Simulation summary

## Cd2Hg2ZnTe5 (I-4m2)
MACE-MPA-0 (machine-learned potential) results
elastic constant C44: 19.83 GPa
Poisson's ratio (Hill average): 0.330
longitudinal speed of sound in a polycrystal: 2.983 km/s
transverse speed of sound in a polycrystal: 1.503 km/s
elastic Debye temperature: 152.8 K

## Cu8Ga (I4/mmm)
GFN1-xTB (tight binding) results
elastic constant C44: 14.92 GPa
Poisson's ratio (Hill average): 0.436
longitudinal speed of sound in a polycrystal: 3.118 km/s
transverse speed of sound in a polycrystal: 1.051 km/s
elastic Debye temperature: 145.8 K

## O6SrTeZr (P312)
SevenNet-l3i5 (machine-learned potential) results
elastic constant C44: 32.91 GPa
Poisson's ratio (Hill average): 0.299
longitudinal speed of sound in a polycrystal: 5.306 km/s
transverse speed of sound in a polycrystal: 2.842 km/s
elastic Debye temperature: 380.0 K

## Ag2As2BaCa (P-3m1)
PET-OMat-S (machine-learned potential) results
elastic constant C44: 25.10 GPa
Poisson's ratio (Hill average): 0.264
longitudinal speed of sound in a polycrystal: 3.794 km/s
transverse speed of sound in a polycrystal: 2.149 km/s
elastic Debye temperature: 241.8 K

## L12 Ni3Sn
GGA-PBEsol results
elastic constant C44: 109.7 GPa
Poisson's ratio (Hill average): 0.298
longitudinal speed of sound in a polycrystal: 5.590 km/s
transverse speed of sound in a polycrystal: 3.001 km/s
elastic Debye temperature: 430.6 K

## BaNa2Se4Si (I-42m)
GGA-PBEsol results
elastic constant C44: 11.65 GPa

## Ag4SrZn (P-6m2)
SevenNet-0 (machine-learned potential) results
elastic constant C44: 13.57 GPa
Poisson's ratio (Hill average): 0.373
longitudinal speed of sound in a polycrystal: 3.314 km/s
transverse speed of sound in a polycrystal: 1.490 km/s
elastic Debye temperature: 178.6 K

## Ba3SrCo2O9 (P-3m1)
PET-OMat-S (machine-learned potential) results
elastic constant C44: 42.90 GPa
Poisson's ratio (Hill average): 0.280
longitudinal speed of sound in a polycrystal: 4.928 km/s
transverse speed of sound in a polycrystal: 2.723 km/s
elastic Debye temperature: 366.1 K

## Al3CN5Ti3 (P3m1)
MACE-MPA-0 (machine-learned potential) results
elastic constant C44: 127.9 GPa
Poisson's ratio (Hill average): 0.251
longitudinal speed of sound in a polycrystal: 9.487 km/s
transverse speed of sound in a polycrystal: 5.469 km/s
elastic Debye temperature: 860.8 K

## Ta2W3Nb2 (R-3m)
PET-OMat-S (machine-learned potential) results
elastic constant C44: 59.70 GPa
Poisson's ratio (Hill average): 0.384
longitudinal speed of sound in a polycrystal: 4.440 km/s
transverse speed of sound in a polycrystal: 1.929 km/s
elastic Debye temperature: 251.1 K

## CdZn6S7 (R3m)
Stillinger-Weber (force field) results
elastic constant C44: 23.67 GPa
Poisson's ratio (Hill average): 0.346
longitudinal speed of sound in a polycrystal: 5.154 km/s
transverse speed of sound in a polycrystal: 2.498 km/s
elastic Debye temperature: 305.7 K

## V2Cr3 (I4/mmm)
PET-OMat-S (machine-learned potential) results
elastic constant C44: 41.57 GPa
Poisson's ratio (Hill average): 0.362
longitudinal speed of sound in a polycrystal: 6.532 km/s
transverse speed of sound in a polycrystal: 3.039 km/s
elastic Debye temperature: 442.7 K